First-principles data

TaTi₂YO₈ in No. 119 by GAM => mean electronic dielectric constant ε∞ 5.166, long-wavelength index of refraction (isotropic average) 2.273, linear birefringence (e-ray index minus o-ray index) 0.229
Ba₄PTe₂I in No. 139 by PET-OMAD-S (machine-learned potential) => lowest ω_opt(Γ) (< 0 if imaginary) 29.98 cm^-1
InPS₄ in No. 82 by PBEsol => E_form -0.40 eV/atom
Rh₄As₄Se₃S in No. 8 by r2SCAN => average volume per atom 17.9 Å³ per atom
InGa₅NPBi₄ in No. 25, lattice fixed to that of InGa₅NPSb₄ by SG4 => DOS near EF (about ±0.4 eV) 0.129 states/eV per atom
In₃AgP₂Te₂ in No. 115 by PET-MAD-S 1.6 (machine-learned potential) => lowest ω_opt(Γ) (< 0 if imaginary) 27.07 cm^-1
HgCs₂S₂ in No. 139 by r2SCAN (remark: without LO-TO splitting) => highest optical phonon frequency at Γ 373 cm^-1
LiClF6 in R-3 by PBEsol => mean nearest-neighbour (NN) spacing 1.834 Å, c 5.294 Å
AuAgSr₂O₄ in No. 12, (100) plane strained biaxially by -0.5% by PBEsol => lowest ω_opt(Γ) (< 0 if imaginary) 57.81 cm^-1
Cd₄MgS₂Te₃ in No. 160 by MACE-MPA-0 (machine-learned potential) (remark: without LO-TO splitting) => highest optical phonon frequency at Γ 319 cm^-1
Li₂GeF₆ in No. 162, lattice fixed to that of Li₂SnF₆ by PBEsol (remark: without LO-TO splitting) => highest optical phonon frequency at Γ 561 cm^-1
Fr3CsPt2H4 in Amm2, +1.5% biaxial strain in the (100) plane by r2SCAN (remark: without LO-TO splitting) => highest optical phonon frequency at Γ 1969 cm^-1